Calculated properties

- Al [Fm-3m], Os diffusing by the vacancy mechanism, substitutional on the Al site, paired with V_Al: DFT (r2SCAN) magnetic moment of Os in the lowest-energy state 0 μB, relaxation volume in the lowest-energy state -12.2 Å3, d_min(Os-Al) in the lowest-energy configuration 2.65 Å
- Ti5Si3 [P63/mcm], Os migration by the vacancy mechanism, on Ti's site, paired with a vacancy of Ti: DFT (r2SCAN) transition-state osmium magnetic moment 0.11 μB, V_rel (saddle point) -6.0 Å3, shortest Os-Si interatomic distance at the saddle point 2.37 Å, shortest Os-Ti interatomic distance at the saddle point 2.83 Å
- Zr [P6₃/mmc], substitutional Os (OsZr): DFT (r2SCAN) μ(Os) 0 μB, defect relaxation volume -11.2 Å3, shortest Os-Zr interatomic distance 2.69 Å